Simulation summary

At the PET-MAD-S 1.6 (machine-learned potential) level, a sheet of InSbTe3 (R3m) (1 layer) (remark: doubtful: it includes the strain energy of another functional's geometry) shows a formation energy of -0.25 eV per atom.

According to PET-OMat-S (machine-learned potential), BeAlCo₂ (Fm3̄m) has a formation energy of -0.43 eV per atom.

According to PBE+D3(BJ), a freestanding sheet of TiPS₃ (R3̄) (1L) has a formation energy of -0.75 eV per atom.

According to PBE+D3, a freestanding sheet of Bi₂Te₃ (R3̄m) (1L) (remark: doubtful: it includes the strain energy of another functional's geometry) has a formation energy of -0.15 eV per atom.

According to GGA-PBEsol, PtCoOSe (R3m) has a formation energy of -0.34 eV per atom.

According to WC, Pd4Se3S5 (R3) (remark: doubtful: it includes the strain energy of another functional's geometry) has a formation energy of -0.27 eV per atom.

According to GGA-PBEsol, InGa2Al2P5 (Imm2) has a formation energy of -0.42 eV per atom.

According to PBE+D3(BJ), LuAlO₃ (R3c) (remark: doubtful: it includes the strain energy of another functional's geometry) has a formation energy of -3.29 eV per atom.